Simulation summary

formula  system  functional  remark  quadrupole coupling C_Q of ⁷¹Ga [MHz]  field-gradient asymmetry η
InGaZnO4 (amorphous)  Ga atom (bonded to 4 O; 3.66 Å from the defect) at interstitial H (charge -1; as H on metal; nearest metals Ga at 1.9 Å, In at 1.9 Å, Ga at 3.2 Å, Ga at 3.2 Å and Ga at 3.4 Å)  r2SCAN meta-GGA  such values missed their lab check; a learned potential made the glass; usually not the lowest form at this charge; includes a lasting rearrangement of the glass  -14.0  0.19